{"formula": "decomposition PH2* → PH* + H* over Ni-terminated δ-Ni2Si(100), indexed with b < a < c", "xc": "rev-vdW-DF2", "transition-state P–H bond length for the bond being broken [Å]": 2.17, "imaginary frequency of the transition state (magnitude, rigid slab) [cm^-1]": 264, "total net Bader charge of the adsorbed species in the TS geometry [e]": -0.17, "zero-point vibrational energy correction to the forward reaction barrier [eV]": -0.09}